rhombohedral Bi2Te3 (0001) deposited on high-temperature hexagonal BaAl2O4 (0001) was studied in r2SCAN+rVV10 with HSE06 band edges, where its valence band offset of Bi2Te3 with respect to BaAl2O4 equals 1.37 eV and its conduction band offset of Bi2Te3 with respect to BaAl2O4 equals -4.00 eV. Fm-3m PbF2(111) on R-3m KSmS2(0001) was studied in r2SCAN+rVV10 with HSE06 band edges (remark: 4f levels left out), where its valence band offset of PbF2 with respect to KSmS2 equals -3.32 eV and its conduction band offset of PbF2 with respect to KSmS2 equals -0.982 eV.